Calculated properties

Neutral V_Y in Co1 Ge1 Y1 [P4/nmm] (supercell of 24 atoms) was studied in DFT (PBEsol), where its electronic DOS in a window of about ±0.4 eV centered on the Fermi energy equals 0.844 states/eV per atom.